DFT results

PBEsol gives the band of the antisymmetric deformation of CH3 bonded to Si (6 modes per cell) at the reacting site before the step O-SiMe3* + GaMe3 → O-GaMe2* + SiMe4 (earlier: SiMe3(NMe2) binds at O-H and loses NMe2 as HNMe2) on (101)-oriented alpha-cristobalite SiO2 with 4.9 Q3 Si-OH surface sites per nm² (simulation cell of 1.6 nm²) (remark: not checked against measurements; rough, from few k-points) an infrared intensity per cell, sum of the two in-plane polarizations of 6.4 km/mol. rev-vdW-DF2 predicts that the band of the umbrella of BH3 bonded to Si (one mode per cell) at the reacting site after the step B2H6(g) → BH3* + BH3(g) (at two neighbouring top atoms (bare Si and bare Si)) on otherwise H-covered Si(111) (1.2 nm² cell) (remark: not checked against measurements; the product may have lower forms) has an absolute IR intensity A per cell (E-field perpendicular to the surface) of 52 km/mol.